DFT results

Q: What does r2SCAN with independent particles and HSE06's gap give for monoclinic YZr2Pt2AuSb4 [Cc, no. 9]?
A: The polarization anisotropy of the absorption onset is 0.01 eV, the independent-particle electronic dielectric constant is 24.01, the theoretical maximum solar cell efficiency for a film 30 nm thick is 16.8 % and the optical absorption coefficient α at 589 nm is 60.91 per μm.